Crystal; Space group; Method; Result
Ba2CrUO6; Fm-3m; r2SCAN+U; atomic volume 14 Å³/atom
Ba2CrTaS6; R-3m; r2SCAN; paramagnetic Curie temperature θp -148 K
Hf3O; P6_322; r2SCAN; "electric field gradient (EFG) Vzz at hafnium nuclei 6.94 ×10²¹ V/m²; hafnium electric field gradient (EFG) asymmetry parameter 0.62; modulus of the hafnium nuclear quadrupole coupling e²Qq/h 566 MHz; highest ν_NQR(Hf) 116 MHz; electric field gradient (EFG) Vzz at oxygen nuclei -0.58 ×10²¹ V/m²; oxygen electric field gradient (EFG) asymmetry parameter 0.00"
ScTi4Pt5; P4/mmm; r2SCAN; "average Bader volume of Sc 10.0 Å3; average Bader volume of Ti 9.8 Å3; average Bader volume of Pt 21.6 Å3"
NaCeIn2Cl6; C2/m; HSE06; largest unsigned sphere-projected magnetic moment among cerium sites 0.98 μ_B
WTe2; P-6m2; r2SCAN+rVV10; "band-gap shift per unit pressure -64.9 meV/GPa; calculated band-gap deformation potential dE_g/d ln V 1.93 eV; calculated volume deformation potential of the minimum direct band gap -0.88 eV; incompressibility K 29.7 GPa"
Au2CdAt4; I-42m; r2SCAN+rVV10; "m* of holes parallel to the (001) plane 0.61 m_0; hole effective mass along [001] 0.82 m_0"
CuZn3; Pmmn; r2SCAN; density of states at the Fermi level 0.21 per eV per atom